First-principles data

When TiH (P42/mmc) (at 10 GPa) is calculated with SCAN, the calculated bandgap is 0.00 eV.

We ran PBE0@PBE on SnLi<sub>8</sub>O<sub>6</sub> (R-3) and found that its calculated bandgap is 6.55 eV.